DFT results

r²SCAN gives the Se(S)× defect in a sheet of In₃GaSe₃S (32 atoms per supercell) a calculated widest gap in the density of states around EF of 2.017 eV and a calculated HOMO-LUMO energy gap ΔEHL of 2.017 eV.
r²SCAN gives the (001) surface of TaV2Si6 (C222) (12.8 Å film) a specific surface energy of 2.29 J/m².
r²SCAN gives Sc2Pd9Te (P4/mmm) a DOS near EF (about ±0.4 eV) of 0.604 states/eV per atom.
r²SCAN predicts that the (112̄0) face of Au₂In₂SnBi (R3m, rhombohedral) (film thickness 9.3 Å) has a specific surface energy of 0.56 J/m².
r²SCAN gives the (101̄0) face of Sr₂RhGa₆ (P3̄m1, trigonal) (film thickness 20.8 Å) a vacuum work function of 2.64 eV.
LDA gives the In(Ga) defect in Mg₂Ir₅GaB₂ (P4/mbm, tetragonal) (1 in every 4 substituted) (remark: doubtful) a DOS near EF (about ±0.4 eV) of 0.315 states/eV per atom.
PBEsol gives MnCuGa (P-6m2) a net magnetization of 0.95 Bohr magnetons per atom.
PBEsol gives the Hg(Zn)× defect (site 2 of 2) in MgHg₃Zn₂S₆ (Cm, monoclinic) (36-atom cell, chemical potentials of the pure elements) an E_form of 1.22 eV.
r²SCAN gives the (110) surface of BaCaZn (P4/nmm) (8.1 Å film) a DOS near EF (about ±0.2 eV) of 1.005 states/eV per atom.
LDA predicts that the V(O)× defect (site 2 of 3) in Sr₂HfSnO₆ (P2₁/c, monoclinic) (40-atom cell, chemical potentials of the pure elements) (remark: doubtful: it includes the strain energy of another functional's geometry) has an E_form of 5.19 eV.
SevenNet-0 (machine-learned potential) predicts that the (101) surface of CaBi2F8 (I4/mmm) (10.0 Å film) has a specific surface energy of 0.33 J/m².
BEEF-vdW gives MnCuIn₂ (P4/mmm, tetragonal) a net magnetization of 0.81 Bohr magnetons per atom.
MS-PBEl gives Y₃Ag₂Al₇ (R3̄m, rhombohedral) (remark: doubtful: it includes the strain energy of another functional's geometry) an E_form of -0.52 eV per atom.
HSE06 gives a (110)-oriented film of LaYInGa (roughly 8 Å in thickness, outermost In sites occupied by Tl) a DOS near EF (about ±0.2 eV) of 0.887 states/eV per atom.
HSE12s predicts that the (010) surface of Pd3CuZn (Cmcm) (8.3 Å film) has a DOS near EF (about ±0.2 eV) of 0.314 states/eV per atom.
rVV10 predicts that Ta₂WSe₂Te₄ (P3m1, trigonal) has a DOS near EF (about ±0.4 eV) of 0.602 states/eV per atom.
r²SCAN predicts that the Cu(Ni)× defect in Pt₂NiCu₅ (Pbam, orthorhombic) (32 atoms per supercell) has a mean radial shift ⟨Δr⟩ of the defect's first neighbours (negative if inward) of 0.010 Å and a greatest distance moved by any host atom of 0.017 Å.
r²SCAN predicts that the (112̄0) face of BaSrPd₂P₂ (P3̄m1, trigonal) (film thickness 8.3 Å) has a calculated bandgap energy of 0.00 eV.
HSE06 predicts that TaNb₃Ru₄ (P4/mmm, tetragonal) has a calculated bandgap energy of 0.00 eV.
r2SCAN+SOC predicts that the Zr(Hf) defect in HfRu₂FeC (P2/m, monoclinic) (1 in every 6 substituted) (remark: doubtful: it includes the strain energy of another functional's geometry) has a ΔE_sub of 0.15 eV.
r²SCAN gives Cs₂IrOCl₅ (Cmcm, orthorhombic) a largest local magnetic moment (spin contribution) of 0.840 μ_B.
vdW-DF2 predicts that the V(F)× defect (site 1 of 3) in a sheet of Ge₂SnF₈ (33-atom cell, chemical potentials of the pure elements) (remark: doubtful: it includes the strain energy of another functional's geometry) has an E_form of 3.79 eV.
HISS predicts that the (112̄0) face of MgCd₂HgTe₄ (R3m, rhombohedral) (film thickness 6.9 Å) (remark: doubtful: it includes the strain energy of another functional's geometry) has a specific surface energy of 0.29 J/m².
r²SCAN predicts that Zr₁₃Re₂Te₁₂ (I4, tetragonal) (dopant pair: middle) has a DOS near EF (about ±0.4 eV) of 0.528 states/eV per atom and a pair binding energy (negative = bound) of -0.105 eV.